Simulation summary

With rev-vdW-DF2, we obtain for a neutral Sn-on-Pt antisite (site 4 of 4) in Pt9ZnSn2 (space group P4/mmm) (24-atom cell) a DOS within ~0.4 eV of EF of 0.322 states/eV per atom. Calculations on neutral F_i in Mo1 Nb2 Se8 W1 (space group P-6m2) (36-atom simulation cell, with respect to the elemental phases) with rVV10 yield an E_f of -1.2 eV. With r²SCAN+rVV10, we obtain for neutral V_Y in Cu1 Ni3 Y2 (space group P6_3/mmc) (36-atom simulation cell, with respect to the elemental phases) (remark: doubtful: it includes the strain energy of another functional's geometry) an E_f of 0.6 eV. With r²SCAN+SOC, we obtain for the (100) surface of ScRu2P2 (space group I4/mmm) (6.0 Å film) a DOS within ~0.2 eV of EF of 0.588 states/eV per atom. Calculations on Ge1 N4 Sn2 (space group Imma) with r2SCAN yield a CBM effective mass of 0.13 m_e. With r2SCAN, we obtain for Al1 As4 B1 Ga2 (space group Cm) a mh* (harmonic average over directions) of 0.172 m_e. With r²SCAN0, we obtain for CuPbF6 (space group P-1) a theoretical widest gap in the density of states around EF of 2.718 eV, a theoretical energy gap between occupied and unoccupied states of 2.718 eV and a maximum local spin moment of 0.892 μB. With r2SCAN, we obtain for the (010) surface of RbNbS3 (space group Cmc21) (18.2 Å film) a theoretical E_gap of 0.0 eV.